Crystal	Space group	System	Functional	Remark	Result
silicon (Si)	Fd-3m	interstitial C at the perfect screw dislocation, Burgers vector 1/2⟨110⟩, line along ⟨110⟩, core structure: glide set, reconstructed with a double period, one defect per 15.4 Å of line	r2SCAN	this method missed its lab check	binding energy to the dislocation (positive if they attract, charge 0) 2.17 eV
rhodium (Rh)	Fm-3m	substitutional Si on the Rh site at the 1/2⟨110⟩ 60° dislocation, Burgers vector 1/2⟨110⟩, line along ⟨110⟩, glide plane (111), one defect per 8.0 Å of line	RPBE on PBEsol geometries	the same calculation in r2SCAN missed its lab check in other metals	binding energy to the dislocation (positive if they attract) 0.56 eV
gallium arsenide (GaAs)	F-43m	manganese on the gallium sublattice at the As-core 30° Shockley partial dislocation, Burgers vector 1/6⟨112⟩, line along ⟨110⟩, glide plane (111), core structure: glide set, with its core atoms paired along the line, one defect per 16.0 Å of line	r2SCAN	this method missed its lab check in Si; includes the potential of a charged line, which depends on the cell	binding energy to the dislocation (positive if they attract, charge -1) 0.52 eV
silicon carbide (SiC)	P6$_{3}$mc	substitutional Ni on the Si site at the C core of the basal 30° Shockley partial dislocation, 4H polytype, Burgers vector 1/3⟨1-100⟩, line along ⟨11-20⟩, glide plane (0001), core structure: glide set, with its core atoms paired along the line, one defect per 12.3 Å of line	r2SCAN	this method missed its lab check in Si	binding energy to the dislocation (positive if they attract, Fermi level 0.44 eV above the valence band) 1.55 eV; binding energy to the dislocation (positive if they attract, Fermi level 1.85 eV above the valence band) 1.27 eV
germanium (Ge)	Fd-3m	substitutional Ga on the Ge site at a perfect screw dislocation, Burgers vector 1/2⟨110⟩, line along ⟨110⟩, core structure: glide set, reconstructed with a double period, one defect per 16.1 Å of line	HSE06 on r2SCAN geometries	the same calculation in r2SCAN missed its lab check in Si; an electronic state is unsure	binding energy to the dislocation (positive if they attract, charge -1) 0.16 eV
molybdenum (Mo)	Im-3m	substitutional Pd on the Mo site at the 1/2⟨111⟩ edge dislocation, Burgers vector 1/2⟨111⟩, line along ⟨112⟩, glide plane (110), one defect per 7.7 Å of line	RPBE on PBEsol geometries	the same calculation in r2SCAN missed its lab check in other metals	binding energy to the dislocation (positive if they attract) 0.91 eV
gallium nitride (GaN)	P6$_{3}$mc	Li_i at the ⟨c⟩ screw threading dislocation core, Burgers vector [0001], line along [0001], lowest core structure found, one defect per 10.4 Å of line	HSE06 on r2SCAN geometries	the same calculation in r2SCAN missed its lab check in Si	binding energy to the dislocation (positive if they attract, Fermi level 1.36 eV above the valence band) 1.02 eV; binding energy to the dislocation (positive if they attract, Fermi level 3.07 eV above the valence band) 2.72 eV
copper (Cu)	Fm-3m	vacant Cu lattice site at the 1/2⟨110⟩ pure edge dislocation, Burgers vector 1/2⟨110⟩, line along ⟨112⟩, glide plane (111), one defect per 8.7 Å of line	RPBE on PBEsol geometries	the same calculation in r2SCAN missed its lab check	binding energy to the dislocation (positive if they attract) 0.27 eV